Simulation summary

Compound; Space group; Case; Method; Remark; Result
Zr2O3; Pnma; -; r²SCAN+rVV10; -; net magnetic moment μ 0.0 μB per atom
Cd2 I3 Mg1 P1; Pm, No. 6; -; r²SCAN+rVV10; -; net magnetic moment μ 0.0 μB per atom
NaLi₂Bi intermetallic; Fm-3m, No. 225; temperature: 300, bands: hse06, carriers: electrons, doping: 19; strained cells' stresses (r²SCAN+rVV10); -; AMSET input longitudinal modulus 59 GPa
Na₄Li₃Se (sodium lithium selenide); P4/nmm, No. 129; (100)-oriented surface; r2SCAN; perhaps lowered by a distortion; surface energy per unit area 0.3 J/m^2
PbSn₂As₂ (lead tin arsenide); R-3m, No. 166; -; r2SCAN; -; "net transport spin polarization along the majority-spin direction 0.00 %; min. plasma freq. over all directions 3.99 eV; largest principal plasma frequency 4.96 eV; ρλ product 24.4 10⁻¹⁶ Ω m²; (ρλ)_min (best transport axis) 19.8 10⁻¹⁶ Ω m²; resistivity–mean free path product along the least favorable axis 27.6 10⁻¹⁶ Ω m²"
GeCl3; R-3c; -; r²SCAN+rVV10, from the Fermi surface; -; direction-averaged plasma frequency 2.33 eV
Ba5 F1 Ge4 H5 Pd2 Rh2; I-4m2, No. 119; -; PBEsol; -; "G-modulus 23 GPa; E 60 GPa"
Fe2NiPd; P4/mmm; -; r2SCAN; -; "largest site-resolved magnetic moment 3.11 μB; saturation magnetic polarisation Js 1.64 T; abs(P(EF)) 54 %; energy gain of the FM state over the most stable alternative spin configuration 131 meV per magnetic atom"
Mg₂MnTi₃O₈ (magnesium manganese titanium oxide); R-3m, No. 166; -; r2SCAN; -; "G-modulus 68 GPa; E 180 GPa"
potassium auride (KAu); P6₃/mmc, No. 194; -; r²SCAN+rVV10; -; formation enthalpy -0.3 eV per atom
Na₄CdP₂ (sodium cadmium phosphide); Cc, No. 9; -; G0W0 from r²SCAN (with r²SCAN's spin-orbit coupling added); -; "calculated G0W0+SOC direct band gap 1.46 eV; calculated minimum direct gap minus fundamental gap from G0W0 with spin-orbit coupling 0.00 eV"
praseodymium oxysulphide (Pr₂O₂S); I4/mmm, No. 139; -; r²SCAN+rVV10; -; volume per atom 19 A^3/atom